With PBEsol on HSE06 geometries, we obtain for Si-site Co (Co_Si) in 3C-silicon carbide (3C polytype, charge 0, spin 1/2, about Cs symmetry, nucleus: C with 3 Si at 1.87 to 1.90 Å and 1 Co at 1.93 Å, 1.93 Å from the atom with the most spin, mean of 2 alike) (remark: another electronic state than HSE06's) an isotropic ¹³C hyperfine coupling constant of -5.58 MHz, a dipolar ¹³C hyperfine coupling constant T (A∥ = a_iso + 2T) of -1.78 MHz and a site spin magnetisation (Voronoi-cell integration) of 0.010 electrons.